Task: estimate the DFT (PBEsol) result for C₂Mo₂Ti (#164).
Answer: mass density 7.82 g/cm3 and N(EF) 0.37 per eV per atom

Q: What does r2SCAN meta-GGA give for LaOsPtSi₂ (#119)?
A: The electrical resistivity at 300 K is 16.5 uOhm cm.